{"formula": "Heusler Co2FeSi", "case": "Rh(Fe), 1/8 substitution", "xc": "DFT (r2SCAN)", "electronic DOS in a window of about ±0.4 eV centered on the Fermi energy [states/eV per atom]": 0.343, "degree of spin polarisation around EF [%]": -13.98, "largest local spin magnetic moment μ_spin [μB]": 3.006}